DFT results

crystal & system & method & remark & result \\
\hline
SiClI3(a) → SiClI2(a) + I(a) on CoSi(100)-Co/Si & - & optB88-vdW//rev-vdW-DF2 & the same calculation in rev-vdW-DF2 missed its lab check & saddle-point energy with respect to the gaseous reactant -2.90 eV \\
Ir(111): cyclo[CH(CH3)CH2CH2CH2CH2]* → cyclo[C(CH3)CH2CH2CH2CH2]* + H* & - & RPBE//rev-vdW-DF2 & - & saddle-point energy with respect to the gaseous reactant 1.55 eV \\
reaction Rh(C2H4)2(Cp)* → Rh(C2H4)(Cp)* + C2H4* on Rh(111) precovered with 1.9 (Cp) per nm² & surface cell area 1.57 nm² & RPBE//rev-vdW-DF2 & any barrier to entering the layer is left out; only an estimate, as no saddle converged & saddle-point energy with respect to the gaseous reactant 1.91 eV \\
the reaction SiBr2I2* → SiBr2I* + I* on Si-terminated tetragonal MoSi2(112) & - & rev-vdW-DF2 & this method missed its lab check & saddle-point energy with respect to the gaseous reactant -1.29 eV \\
reaction Ru(acac)2(CO)2* → Ru(CH3C(O)CHC(CH2)O)(acac)(CO)2* + H* on Ru(0001) precovered with 7.5 H per nm² & 1.59 nm² cell, acac: acetylacetonate & RPBE//rev-vdW-DF2 & any barrier to entering the layer is left out & saddle-point energy with respect to the gaseous reactant 1.04 eV \\
the reaction SiH2(CH3)2* → SiH(CH3)2* + H* on Cu(111) & - & RPBE//rev-vdW-DF2 & - & saddle-point energy with respect to the gaseous reactant 0.54 eV \\
decomposition of adsorbed SiH3OC(CH3)(CHC(CH3)(O)) to adsorbed SiH2OC(CH3)(CHC(CH3)(O)) and an adsorbed hydrogen atom on the silicon-terminated (011) surface of PtSi (indexed with b < a < c) & - & RPBE//rev-vdW-DF2 & - & saddle-point energy with respect to the gaseous reactant -0.65 eV \\
*Si2H6 → *SiH3SiH2 + *H on Mo(110) predosed with oxygen to 8.0 atoms nm⁻² & surface cell area 1.12 nm² & RPBE//rev-vdW-DF2 & the layer rearranges into a higher form than its reference, and a lower one may exist & saddle-point energy with respect to the gaseous reactant -1.02 eV \\
reaction Ru(dmbd)(CO)3* → Ru(CH3C(CH2)C(CH2)CH2)(CO)3* + H* on Al-terminated RuAl(100) precovered with 14.9 Al per nm² & 1.61 nm² cell, dmbd: 2,3-dimethylbutadiene & RPBE//rev-vdW-DF2 & the layer is metastable; DFT didn't follow the whole path & saddle-point energy with respect to the gaseous reactant 2.19 eV; transition-state destabilization relative to the clean surface, both energies referenced to the gas (positive = less stable) 0.95 eV \\
reaction Cu(acac)2* → Cu(acac)* + acac* on Al-terminated θ-CuAl2(001) precovered with 3.8 CH3 per nm² & 1.83 nm² cell, acac: acetylacetonate & r²SCAN+rVV10//rev-vdW-DF2 & the same calculation in rev-vdW-DF2 missed its lab check on clean surfaces' barriers; the barrier may be far too high, as the path may not begin at the reactant's lowest pose; the surface itself rearranges; the layer rearranges into a higher form than its reference, and a lower one may exist; the search may have missed a lower arrangement of the layer; an earlier saddle may be higher & saddle-point energy with respect to the gaseous reactant -4.18 eV \\
reaction AlH2(Cp)* → AlH2* + (Cp)* on Al-terminated γ-TiAl(110) & - & RPBE//rev-vdW-DF2 & - & saddle-point energy with respect to the gaseous reactant -0.63 eV \\
bond scission in SiF2* yielding SiF* + F* on TiSi2(111) (Strukturbericht C54, Si-terminated, 17.6 preadsorbed Si* per nm²) & surface cell area 1.36 nm² & optB88-vdW//rev-vdW-DF2 & the same calculation in rev-vdW-DF2 missed its lab check on clean surfaces' barriers; the layer has a lower arrangement that the search missed; the barrier may be far too high, as the path may not begin at the reactant's lowest pose; the surface itself rearranges; the layer rearranges into a lower form than its reference; the search may have missed a lower arrangement of the layer & saddle-point energy with respect to the gaseous reactant -1.24 eV; transition-state destabilization relative to the clean surface, both energies referenced to the gas (positive = less stable) -0.55 eV \\
H-transfer step from adsorbed SiHCl3 to the Ni(111) surface, SiHCl3* → SiCl3* + H* & - & RPBE//rev-vdW-DF2 & the path may rise further; it probably has a faster way to split; only an estimate, as no saddle converged; further bonds break past the saddle; the top lies below the separated reactants or products & saddle-point energy with respect to the gaseous reactant 0.18 eV \\
SiH3CH3* → CH3* + SiH3* on Si/Ti-terminated Ti5Si3(0001) & - & RPBE//rev-vdW-DF2 & the program warned about an electronic state; it probably has a faster way to split & saddle-point energy with respect to the gaseous reactant -0.37 eV \\
reaction Ni(CO)4* → Ni(CO)3* + CO* on Al/Ni-terminated NiAl(110) precovered with 3.2 CH3 per nm² & surface cell area 0.94 nm² & rev-vdW-DF2 & this method missed its lab check on clean surfaces' barriers & saddle-point energy with respect to the gaseous reactant -1.76 eV \\
reaction NbCp(CO)4* → Nb(cyclo[CCHCHCHCH])(CO)4* + H* on Si-terminated NbSi2(10-12) & - & RPBE//rev-vdW-DF2 & the surface itself rearranges; the barrier may be far too high, as the path may not begin at the reactant's lowest pose; only an estimate, as no saddle converged & saddle-point energy with respect to the gaseous reactant 1.78 eV \\
splitting of adsorbed SiCl2I2 into adsorbed SiCl2I and one iodine adatom on the silicon-terminated (210) face of TiSi (axis lengths b < c < a) & - & optB88-vdW//rev-vdW-DF2 & the same calculation in rev-vdW-DF2 missed its lab check; the barrier may be too low, as DFT didn't follow the whole path; it probably has a faster way to split & saddle-point energy with respect to the gaseous reactant -2.12 eV \\
AlFI2(a) → AlI2(a) + F(a) on RhAl(110)-Al/Rh & - & optB88-vdW//rev-vdW-DF2 & the same calculation in rev-vdW-DF2 missed its lab check; only an estimate, as no saddle converged & saddle-point energy with respect to the gaseous reactant -1.81 eV \\
RuO2(a) → RuO(a) + O(a) on the (110) face of CsCl-prototype RuSi terminated by both Ru and Si & - & optB88-vdW//rev-vdW-DF2 & the same calculation in rev-vdW-DF2 missed its lab check; the barrier may be too low, as DFT didn't follow the whole path; the barrier may be far too high, as the path may not begin at the reactant's lowest pose & saddle-point energy with respect to the gaseous reactant -3.55 eV \\
the reaction cyclo[CH2CH2CH2CH2CHCH]* → cyclo[CH2CH2CH2CHCHCH]* + H* on Co(0001) & - & RPBE//rev-vdW-DF2 & - & saddle-point energy with respect to the gaseous reactant 0.88 eV \\
the reaction CH3Br* → CH3* + Br* on N/Ti-terminated TiN(100) & - & RPBE//rev-vdW-DF2 & - & saddle-point energy with respect to the gaseous reactant 0.48 eV \\
SiI3N(C(CH3)(NCH3))(CH3)* → SiI2N(C(CH3)(NCH3))(CH3)* + I* on the Si-terminated CoSi2(111) surface & - & rev-vdW-DF2 & this method missed its lab check & saddle-point energy with respect to the gaseous reactant -0.52 eV \\
elementary step Ni(PF3)4* + * → Ni(PF3)3* + PF3* on Si-terminated NiSi2(111) & - & RPBE//rev-vdW-DF2 & only an estimate, as no saddle converged & saddle-point energy with respect to the gaseous reactant 1.94 eV \\